First-principles data

Formula & Symmetry & Case & Theory & Remark & Work function [eV] \\
\hline
LaRuFeP2 & I-4m2 & (100) surface, 9.8 Å film & DFT-HSE06 & - & 4.26 \\
(10-10) CuFe$_3$Sc$_2$ surface & P6$_3$/mmc & d$_{slab}$ = 4.2 Å & DFT-PBEsol & - & 3.32 \\
AsHf$_2$SiTe$_2$ & - & neutral vacant Si site in a sheet, 54-atom simulation cell & AM05 & doubtful & 4.41 \\
gersdorffite-Pca21 (nickel arsenic sulfide) & - & (100) face, d$_{slab}$ = 8.4 Å & r²SCAN+SOC & - & 5.02 \\
MgHf2S4 & C2/m & (110) surface, 10.2 Å film & DFT-r2SCAN & - & 4.09 \\
(100) AgAl$_4$Cu$_2$ surface & I4mm & d$_{slab}$ = 4.1 Å & WC & doubtful: the cell's symmetry or starting geometry may have kept it from a lower structure & 4.11 \\
AsPd$_2$Te & - & (11-20) surface slab, thickness ≈ 8 Å & DFT (LDA) & - & 5.05 \\
In2AsSb & P4/nmm & (100) surface, 5.7 Å film & DFT (LDA) & - & 4.56 \\
(100) CFeLaN surface & P4/nmm & d$_{slab}$ = 9.0 Å & r²SCAN+rVV10 & - & 3.06 \\
(11-20) Bi$_2$SbTe surface & R-3m & d$_{slab}$ = 9.2 Å & DFT-PBEsol & - & 4.22 \\
Pt3Cu & R-3m & (10-10) surface, 6.3 Å film & N12 & - & 5.21 \\
(001) AuSn$_2$Sr surface & Cmcm & d$_{slab}$ = 7.0 Å & DFT-r2SCAN & - & 3.85 \\
(0001) Mo$_2$Ti$_3$ surface & R-3m & d$_{slab}$ = 13.7 Å & WC & - & 3.15 \\
Rb2TcCl2I4 & C2/m & (110) surface, 12.2 Å film & DFT (LDA) & - & 5.17 \\
(001) GaTeY$_2$ surface & Cmcm & d$_{slab}$ = 4.1 Å & DFT-PBEsol & - & 3.05 \\
(100) NiO$_2$Rb$_3$ surface & P4$_2$/mnm & d$_{slab}$ = 12.5 Å & DFT-PBEsol & - & 1.95 \\
(10-10) Al$_5$Si surface & P-62m & d$_{slab}$ = 16.9 Å & DFT (LDA) & - & 4.23 \\
(100) La$_2$Mg surface & Cmcm & d$_{slab}$ = 5.7 Å & r²SCAN+D4 & - & 2.90 \\
(100) Au$_5$GaSr surface & I-4m2 & d$_{slab}$ = 7.1 Å & DFT-PBEsol & - & 4.52 \\
(101) Mo$_3$Ta$_2$V surface & P4/mmm & d$_{slab}$ = 6.0 Å & DFT-HSE06 & - & 3.73 \\
(001) Ge$_3$Zr surface & Cmcm & d$_{slab}$ = 7.6 Å & DFT-PBEsol & - & 4.33 \\
(10-10) Ge$_2$PdY$_3$Zn$_3$ surface & P-62m & d$_{slab}$ = 5.9 Å & DFT-PBEsol & - & 3.17 \\
(001) Bi$_4$Hf$_5$ surface & I4/m & d$_{slab}$ = 3.8 Å & DFT-r2SCAN & - & 4.20 \\
Pt5Cu2Ga & Pbam & (100) surface, 8.1 Å film & DFT-PBEsol & - & 5.09 \\
(110) AgCa$_5$ surface & P4/mmm & d$_{slab}$ = 8.0 Å & DFT-HSE06 & - & 2.81 \\
Hf2VC3 & I4/mmm & (110) surface, 9.0 Å film & DFT-r2SCAN & - & 3.72 \\
(100) CsCuF$_3$ surface & P4/mbm & d$_{slab}$ = 9.7 Å & DFT (LDA) & doubtful & 6.09 \\
CaY5Ru4 & P4/mmm & (101) surface, 10.0 Å film & DFT-r2SCAN & - & 3.28 \\
Cu2NiO3 & Pmmn & (100) surface, 5.9 Å film & DFT-PBEsol & not the ground state; doubtful & 4.85 \\
(001) Au$_2$NiSn$_4$ surface & C2/m & d$_{slab}$ = 11.5 Å & GAM & - & 4.28 \\
Ca2In2Bi3 & C2/m & (001) surface, 10.5 Å film & DFT-PBEsol & - & 4.11 \\
HfTi2Te6 & - & Bi substituting for Ti in a sheet, 1 in 8 & r²SCAN+rVV10 & - & 5.13 \\